Computed values

PBEsol predicts that Pd$_8$AgAu (space group No. 10) (constrained to the Cu$_8$AgAu lattice) has a bulk modulus of 435 GPa. PET-MAD-S 1.6 (machine-learned potential) predicts that LaMgPS (space group No. 166) has a bulk modulus of 56 GPa. MEAM (force field) predicts that TiNi$_5$ (space group No. 194) has a bulk modulus of 163 GPa. HISS gives ZrCoNi (space group No. 63) a bulk modulus of 186 GPa.